We ran DFT-PBEsol on MgZnO<sub>2</sub> (C2/m) (under an applied pressure of 2.5 GPa) and found that its volume per atom is 9 Å3/atom.